{"compound": "TaC (tantalum monocarbide)", "space_group": "Fm-3m, #225", "system": "freestanding nanowire (growth direction [100], diameter 0.76 nm), 18-atom Ta9C9 repeat unit, axial transport at 300 K", "method": "r²SCAN", "remark": "not checked against measurements", "ballistic conductance (Fermi level shifted by -0.2 eV) [G₀]": 6.24, "ballistic conductance (Fermi level shifted by -0.1 eV) [G₀]": 5.45, "ballistic conductance (Fermi level shifted by +0.1 eV) [G₀]": 5.00, "ballistic conductance (Fermi level shifted by +0.2 eV) [G₀]": 5.02}
{"compound": "amorphous In-Zn-O with In:Zn = 1:5", "system": "O atom (neighbours Zn at 1.97 Å (which has 4 O), Zn at 2.01 Å (4 O), In at 2.11 Å (5 O), In at 2.22 Å (5 O)), quenched structure 3, no defects, broadening of 1 eV, energy axis shifted so the ZnO peak matches experiment", "method": "r2SCAN with half a core hole", "remark": "such values missed their lab check; a learned potential made the glass", "onset of the O K-edge absorption (where the cross-section reaches 0.25 Mb) [eV]": 531.31, "centroid of the O K-edge absorption (over 528 to 548 eV) [eV]": 538.80, "peak energy of the O K-edge absorption (1st of 3 peaks) [eV]": 535.3, "peak energy of the O K-edge absorption (2nd of 3 peaks) [eV]": 538.4, "peak energy of the O K-edge absorption (3rd of 3 peaks) [eV]": 543.8}
{"compound": "isolated Pt adatom on Ag(111) under 1.5% biaxial compressive strain", "method": "transition-state theory on PBEsol with r2SCAN+rVV10's prefactor", "remark": "not checked against measurements; only a scale, as the barrier is under 3 kT", "rate per path of hopping in the easiest direction (25 °C) [s⁻¹]": 2.6e+11, "rate per path of hopping in the easiest direction (100 °C) [s⁻¹]": 3.8e+11, "rate per path of hopping in the easiest direction (250 °C) [s⁻¹]": 6e+11, "rate per path of hopping in the easiest direction (400 °C) [s⁻¹]": 7.6e+11}
{"compound": "Au(111) surface, no adsorbates or surface termination groups", "system": "reaction SiH2Cl2 → SiH2Cl* + Cl* (dissociative adsorption), 1.16 nm² supercell", "method": "r2SCAN+rVV10", "remark": "not checked against measurements", "adsorption energy before reaction (negative if bound) [eV]": -0.52, "reaction energy (from the separated reactants to the product) [eV]": -0.17}
{"compound": "SiI2 adsorbate on the Si termination of HfSi(210) (axis convention b < c < a)", "method": "detailed balance with unit sticking on rev-vdW-DF2", "remark": "this method missed its lab check on binding energies", "log10 of the desorption rate constant in s⁻¹ (200 °C)": -16.2, "log10 of the desorption rate constant in s⁻¹ (300 °C)": -10.4, "log10 of the desorption rate constant in s⁻¹ (400 °C)": -6.4}
{"compound": "gaseous SeMe(OSiMe3)", "system": "name: methyl(trimethylsiloxo)selenium", "method": "G0W0@ωB97X-D3(BJ)//ωB97X-D3(BJ)", "binding energy of occupied level 1 (counted from the highest, with levels of like energy grouped) [eV]": 8.4, "binding energy of occupied level 2 (counted from the highest, with levels of like energy grouped) [eV]": 10.2, "binding energy of occupied level 3 (counted from the highest, with levels of like energy grouped) [eV]": 10.8, "binding energy of occupied level 4 (counted from the highest, with levels of like energy grouped) [eV]": 11.3, "binding energy of occupied level 5 (counted from the highest, with levels of like energy grouped) [eV]": 12.7, "binding energy of occupied level 6 (counted from the highest, with levels of like energy grouped) [eV]": 12.9}
{"compound": "ordered Ga0.5Al0.5Sb", "space_group": "P-4m2, #115", "system": "Re replacing Ga (Re_Ga), ordered alloy", "method": "DD-RSH-CAM", "remark": "a charge may not be stable", "lowest stable charge [e]": -1}
{"compound": "WO3", "space_group": "P21/c", "system": "Pd on W's site", "method": "r2SCAN with HSE06 band edges", "remark": "a charge may not be stable; a further charge may be stable; the carriers may be the host's own", "highest stable charge [e]": 2}